PBEsol + Boltzmann transport predicts that NiAs-type AuSn (remark: the same calculation in r2SCAN missed its lab check) has a phonon-limited electrical resistivity along a at 673 K of 22.3 micro-ohm cm, a ρ_c(673 K), phonon-limited of 31.0 micro-ohm cm and a direction-averaged phonon-limited resistivity at 673 K of 24.6 micro-ohm cm.
PBE0-D3(BJ)//ωB97X-D3(BJ) gives the reaction SbCl3(OH2)(g) + e⁻ → SbCl2(OH2)⁺(g) + Cl⁻(g) + e⁻ (remark: not checked against measurements) a reaction threshold energy from thermochemistry at 0 K of 7.06 eV.
LAK with a full core hole on r2SCAN geometries predicts that an O atom (neighbours Ga at 1.91 Å (which has 5 O), Zn at 2.08 Å (4 O), Zn at 2.09 Å (4 O), In at 2.21 Å (6 O); 2.25 Å from the defect) at an O vacancy (charge +2; the missing O was bonded to 1 In, 1 Ga and 2 Zn; nearest metals Zn at 1.7 Å, In at 2.3 Å, Ga at 2.5 Å, Zn at 3.1 Å and Zn at 3.3 Å) in a-In–Ga–Zn–O with cation ratio In:Ga:Zn = 1:1:2 (1 eV broadening, energy scale calibrated to ZnO's measured peak) (remark: not checked against measurements; a learned potential made the glass; includes a lasting rearrangement of the glass) has a cross section at the 1st of 4 maxima in the O K-edge NEXAFS spectrum of 0.94 Mb, an O K-edge absorption cross section at the 2nd of 4 peaks of 1.16 Mb, an oxygen K-edge X-ray absorption cross section at peak 3 of 4 of 0.37 Mb and a peak absorption cross section σ_peak at the oxygen K edge (4th peak out of 4) of 0.40 Mb.
HSE06 at r2SCAN's lattice gives a complex of an aluminum monovacancy and interstitial hydrogen (V_Al–H_i) in wurtzite aluminium nitride in P6_3mc (charge -2, Cs symmetry, local vibrational mode: the 3rd highest of 3, a bend or wag of H across its bond to N) a vibrational frequency in the harmonic approximation of 998 1/cm.
RPBE predicts that CaNi2Si2 in I4/mmm (remark: not checked against measurements) has a squared Drude plasma frequency (ħω_p)² along a of 27.2 eV² and a (ħω_p,c)² of 27.6 eV².
transition-state theory on r2SCAN+rVV10 predicts that the reaction Mo(C6H6)2 → C12H11Mo* + H* (by C-H scission) at a full inhibitor layer of butanethiol (bound by BuSH → C4H9S* + ½ H2; 5.9 per nm²), less one molecule per cell, on bare (110) face of molybdenum (1.54 nm² cell, gas at 10 Pa) (remark: not checked against measurements; a spectator ligand has slipped on or left its metal; a structure isn't fully relaxed; assumes that the H is carried off; with estimated vibrations) has a lg(r_net / s⁻¹) per site, competing pathways excluded, T = 150 °C of -29.0, a lg(r_net / s⁻¹) per site, competing pathways excluded, T = 250 °C of -23.7 and a lg(r_net / s⁻¹) per site, competing pathways excluded, T = 350 °C of -20.0.
r²SCAN gives a Ge vacancy near the interface of pseudomorphic Si0.5Ge0.5 on Si(001) (4.9 Å into the Si0.5Ge0.5 from interface 1, at a site bonded to 2 Ge + 2 Si) (remark: one site in one model; the same calculation in HSE06 missed its lab check) a U_eff = E(q+1) + E(q−1) − 2E(q) at q = -1 of 0.12 eV.
r2SCAN+rVV10//rev-vdW-DF2 predicts that the bond scission of adsorbed HCHO that gives HCO* and H* on rhodium (111) (remark: the same calculation in rev-vdW-DF2 missed its lab check; the slab's lower magnetic state isn't used) has a forward activation barrier from the adsorbed reactant of 0.11 eV and a transition-state energy relative to the gas-phase reactant of -1.29 eV.
HSE06-D3(BJ)//r2SCAN+rVV10 gives the etch reaction MnCl2(s) + 2 NH3(g) → MnCl2(NH3)2(g) of periodic bulk crystal of MnCl2 in R-3m (remark: only r2SCAN+rVV10 has a lab check's verdict) an overall energy of reaction per atom etched of 0.43 eV.
r²SCAN predicts that V_OH defect (one H inside an O vacancy) in a-In-Ga-Zn-O with In:Ga:Zn = 2:3:1 (charge +1, with H bonded to Ga at 1.61 Å, Zn at 2.03 Å, and 2.51 Å from the nearest O) (remark: a learned potential made the glass; this method's wavenumbers just missed their lab check) has an ω_max of H (harmonic) of 1678 1/cm and a Bader atomic charge of H of -0.44 e.
a collision-limit estimate on ωB97M-V//PBE0-D3(BJ) with Lindemann falloff predicts that the gas-phase reaction Al(CH3CH(CH2)CH3)2(CH3O) → Al(CH3CH(CH2)CH3)2 + CH3O (remark: not checked against measurements) has an upper-limit log10 k (k in s⁻¹) at 300 °C with 100 Pa of N2 as bath gas of -25.9.
HSE predicts that fluorine incorporated in place of oxygen in an amorphous oxide of In, Ga and Zn in the atomic ratio 1:3:6 (at an O site originally bonded to Ga at 1.87 Å, Ga at 1.92 Å, Zn at 2.02 Å, In at 2.42 Å, Fermi level at the conduction band minimum, against ½F2 and ½O2) (remark: a learned potential made the glass; not checked against measurements; one site in one model; may include the glass's own relaxation) has a formation energy of the defect in the +1 charge state of -0.20 eV.
LAK on r2SCAN geometries gives an In atom (neighbours O at 2.05, 2.06, 2.16 and 2.25 Å; nearest metal In at 3.15 Å; 2.19 Å from the defect) at an O vacancy (charge +1; the missing O was bonded to 2 In and 1 Zn; nearest metals In at 1.9 Å, In at 2.2 Å, Zn at 2.5 Å, Ga at 3.4 Å and Ga at 3.6 Å) in InGaZnO4 in the amorphous phase (remark: a learned potential made the glass; this form is never the stable one in HSE06) a s-like net spin within the atom's PAW radius of 0.033 electrons, a l = 1 projected spin population in the atom's PAW augmentation sphere of 0.037 electrons and a d contribution to the atomic spin moment inside the PAW sphere of 0.006 electrons.
PBE0-D3(BJ)/SMD//B3LYP-D4 predicts that the aqueous cleavage of the Si-O bond of Si(OH)3-OSiH3 (a cluster model of SiO2) by acid hydrolysis with H3O⁺ (no further explicit waters, etchant at 1 mol/L, associative path) (remark: this method missed its lab check; the change with temperature is unreliable; with so few waters the separated reactants lie too high, so the etchant seems too reactive) has a log10 of the Eyring rate constant per bond (s⁻¹) at 80 °C and 1 M etchant of 0.6 and a log10 of the Eyring rate constant per bond (s⁻¹) at 160 °C and 1 M etchant of 1.9.
r²SCAN predicts that the Ta-terminated rock-salt TaN(111) / C54 TiSi2(001) junction (listed from the bottom up, matched at 7:3 surface cells, strained by up to 0.3%, each crystal's close-packed rows turned from the last one's by 18°, with a the shortest axis and c the longest) (remark: an idealized interface) has an area-normalized net Bader charge of the bottom TaN slab of 2.3 e/nm² and a Bader net charge per unit area, upper TiSi2 of -2.3 e/nm².
HSE06-D3(BJ)//r2SCAN+rVV10 gives the reaction Al* + 3 F* + 2 Sn(acac)2(g) → Al vacancy + AlF(acac)2(g) + 2 SnF(acac)(g) at a top Al atom (originally bonded to 5 F) on α-AlF3(01-12) at its fivefold site (1.92 nm² cell) (remark: r2SCAN+rVV10 missed its lab check on which materials etch) an overall energy of reaction per atom etched of 3.67 eV.